r2SCAN+SOC gives the (110) L21 ScPd2In surface (9.2 Å film) (remark: doubtful: it includes the strain energy of another functional's geometry) a γ_surf of 1.23 J m-2.
PBEsol gives the (110) tetragonal Rh2AgSi surface (P4/mmm) (6.1 Å film) a γ_surf of 1.82 J m-2.
HSE06 predicts that the (010) monoclinic MgAu3Zn4 surface (C2/m) (3.6 Å film) (remark: doubtful: it includes the strain energy of another functional's geometry) has a γ_surf of 1.01 J m-2.
AM05 predicts that the (11-20) surface of CaHfO3 (R-3) (5.5 Å film) (remark: doubtful: it includes the strain energy of another functional's geometry) has a γ_surf of 1.21 J m-2.